Computed values

Crystal & System & Theory & Remark & Solution energy, taking up monoclinic TaON and giving off monoclinic HfO$_2$ [eV per Ta] \\
\hline
free-standing (001) slab of polar orthorhombic (Pca21) Hf$_{0.5}$Zr$_{0.5}$O$_2$ with 6 cation layers & polar axis c, Hf and Zr in alternate planes, 1×2 cell, with 2 × (OH⁻ added on the positive face and H⁺ added on the negative face), doped with 1 Ta for Hf and 1 N for O per 53 Å² cell, dopants in the outermost cation layer at the polarization's negative face & r2SCAN on r2SCAN+rVV10 geometries & not checked against measurements & -0.670 \\